Calculated properties

NaAlP2Se6 in C2, sheet, 3 layers; HSE06+D3; VBM depth below vacuum 6.69 eV
AuIrSr$_4$ in P4/mmm, no. 123, (101) face, 16.9 Å film; DFT-HSE06; DOS within ~0.2 eV of E$_F$ 0.318 states/eV per atom
TaNb3As4Se4 in C2; DFT-PBEsol; volume 18.4 Å^3/atom
InCu$_3$ in I4/mmm, no. 139, (100) face, 7.6 Å film; DFT-PBEsol; DOS within ~0.2 eV of E$_F$ 0.367 states/eV per atom